First-principles data

Within DFT-r2SCAN, SnReF6 [R-3] is found to have an electron band mass of 2.04 mₑ.
Within DFT-HSE06, triclinic NaC$_{9}$H$_{7}$O$_{7}$ [P$\bar{1}$] (-1.5% uniaxial deformation along [001], cell otherwise fixed) is found to have a computed E$_{g}$^dir of 4.477 eV.
Cd2Ge3O8 [C2/m] (-2.4% uniaxial strain along [100]) was studied in DFT-PBEsol, where its electron band mass equals 0.24 mₑ.
monoclinic Co$_{2}$Cu$_{4}$Al [C2/m] (-3% (001) biaxial strain) was studied in PET-OMat-S (machine-learned potential), where its energy relative to the unstrained structure equals 15.67 meV/atom and its half-trace of the in-plane stress tensor (compression negative) equals -6.909 GPa.